PBEsol predicts that V₈Sn (I4/mmm, no. 139) has a ΔHf of -0.03 eV/atom.

rMS-RPBEl gives Co2GaGe2 (P-3m1) (remark: doubtful: it includes the strain energy of another functional's geometry) a ΔHf of -0.24 eV/atom.

N12 predicts that ZrNi₆Pt₂ (Immm, no. 71) (remark: doubtful: it includes the strain energy of another functional's geometry) has a ΔHf of -0.30 eV/atom.

r2SCAN predicts that Mn₂Fe (C2/m, no. 12) (remark: doubtful: it includes the strain energy of another functional's geometry) has a ΔHf of 0.53 eV/atom.

MACE-MPA-0 (machine-learned potential) predicts that Sb2AsSe2 (C2/m) (remark: doubtful: it includes the strain energy of another functional's geometry) has a ΔHf of -0.15 eV/atom.

rVV10 predicts that Co₄PtNi₁₅ (P4/mmm, no. 123) (remark: doubtful: it includes the strain energy of another functional's geometry) has a ΔHf of 0.03 eV/atom.

HSE06 gives Pd₄Mg₃Al (Im3̄m, no. 229) (remark: doubtful: it includes the strain energy of another functional's geometry) a ΔHf of -0.92 eV/atom.

HSE06 gives YAgTiS4 (Imma) a ΔHf of -1.47 eV/atom.

r2SCAN gives Si₄CGe₃ (I4̄2m, no. 121) a ΔHf of 0.10 eV/atom.

optB88-vdW gives YIrPtSi2 (P4/nmm) (remark: doubtful: it includes the strain energy of another functional's geometry) a ΔHf of -1.04 eV/atom.

OFR2 gives LaPtPdIn (P6₃mc, no. 186) (remark: doubtful: it includes the strain energy of another functional's geometry) a ΔHf of -0.91 eV/atom.

r2SCAN predicts that LuY₂Co₉ (R3̄m, no. 166) has a ΔHf of -0.14 eV/atom.

PBEsol predicts that CoNi₂InSb (P6̄m2, no. 187) has a ΔHf of -0.08 eV/atom.

vdW-DF-C09 gives Sc₄TiO₄Se₄ (C2/m, no. 12) (remark: doubtful: it includes the strain energy of another functional's geometry) a ΔHf of -2.73 eV/atom.

WC gives Mg2CdHgTe2Se2 (P1) a ΔHf of -0.67 eV/atom.

MS1 gives CaMgYZn (F4̄3m, no. 216) (remark: doubtful: it includes the strain energy of another functional's geometry) a ΔHf of -0.13 eV/atom.

mBEEF predicts that La4Co2PdAuC2 (I4/mmm) has a ΔHf of -0.49 eV/atom.

r2SCAN gives ScAl₃Ge₂Se₂ (I4/mmm, no. 139) a ΔHf of -0.41 eV/atom.

MS-PBEl gives Au₂Ag₃ (Fdd2, no. 43) (remark: doubtful: it includes the strain energy of another functional's geometry) a ΔHf of -0.01 eV/atom.

LDA gives Bi4SeTe5 (P2/m) a ΔHf of -0.23 eV/atom.

SOGGA gives V₃CoNi₂Si₃ (P3m1, no. 156) (remark: doubtful: it includes the strain energy of another functional's geometry) a ΔHf of -0.15 eV/atom.

r2SCAN predicts that NiRh₇Pd₂ (C2, no. 5) has a ΔHf of 0.06 eV/atom.

HSE06 predicts that CoPSe (P21/c) (remark: doubtful: it includes the strain energy of another functional's geometry) has a ΔHf of -0.49 eV/atom.

r2SCAN predicts that Sc₂TaC₂ (C2/c, no. 15) has a ΔHf of -0.78 eV/atom.